Crystal; Case; Method; Remark; Result
freestanding ZrO2 membrane with (101) faces and 5 cation layers, derived from the tetragonal P42/nmc polymorph; indexed on a 3.6 × 3.6 × 5.2 Å cell, at -3% biaxial strain, bare; r2SCAN+rVV10; not checked against measurements; "spacing between cation layers 1 and 2 (counted from the surface, mean of both faces) 3.012 Å; spacing between cation layers 2 and 3 (counted from the surface, mean of both faces) 3.075 Å"
substrate-free HfO2 film with a thickness of 8 cation layers, cut parallel to the (101) plane of the polar Pca21 crystal; polar axis c, with 2 H2O taken up on each face and 1 × (H⁺ taken off on the positive face and H⁺ added on the negative face) per 36 Å² cell; r2SCAN+rVV10; not checked against measurements; "spacing between cation layers 1 and 2 (counted from the polarization's positive face) 1.730 Å; spacing between cation layers 2 and 3 (counted from the polarization's positive face) 1.857 Å; spacing between cation layers 3 and 4 (counted from the polarization's positive face) 1.795 Å; spacing between cation layers 4 and 5 (counted from the polarization's positive face) 1.822 Å; spacing between cation layers 5 and 6 (counted from the polarization's positive face) 1.806 Å; spacing between cation layers 6 and 7 (counted from the polarization's positive face) 1.825 Å"
a free-standing (100) film of 6 cation layers cut from polar orthorhombic (Pca21) Hf0.5Zr0.5O2; polar axis c, Hf and Zr in alternate planes, with 2 × (O replaced by 2 F) on each face per 26 Å² cell; r2SCAN+rVV10; not checked against measurements; "spacing between cation layers 1 and 2 (counted from the polarization's positive face) 2.646 Å; spacing between cation layers 2 and 3 (counted from the polarization's positive face) 2.623 Å; spacing between cation layers 3 and 4 (counted from the polarization's positive face) 2.623 Å; spacing between cation layers 4 and 5 (counted from the polarization's positive face) 2.623 Å; spacing between cation layers 5 and 6 (counted from the polarization's positive face) 2.652 Å"